Computed values

Crystal & System & Functional & Remark & Result \\
\hline
monoclinic HfO2(010) between W(110) electrodes with 5.6 more O per nm² & Hf atom (bonded to 6 O at 2.03 to 2.17 Å; 2.0 Å from the defect's centre; 2.8 Å into the monoclinic HfO2(010) from the electrode's outer plane) at an O vacancy (1.8 Å into the monoclinic HfO2(010) from the electrode's outer plane) in a stack & LAK ΔSCF on r2SCAN geometries & atoms' shifts narrowly missed their lab check; one small model of the interface; without the defect, a final state screened by an electron from the metal, up to 1 eV under the poorly screened one; a final state screened by an electron from the metal, up to 1 eV under the poorly screened one; the frozen core made Hf's shifts 21% too large in test molecules & Hf 4f core-level shift relative to the same atom in the defect-free structure -0.82 eV \\
bilayer of a-HfO2 on top of a-SiO2 & Hf atom (bonded to 7 O at 2.04 to 2.29 Å; bonded to the added O; 3.1 Å into the amorphous HfO2 from the interface) at interstitial O (charge -2; 1.1 Å into the amorphous HfO2 from the interface) in a stack & HSE06 ΔSCF & atoms' shifts narrowly missed their lab check; one small model of the interface; the frozen core made Hf's shifts 21% too large in test molecules & Hf 4f CLS vs. mean BE inside defect-free a-HfO2 -0.21 eV \\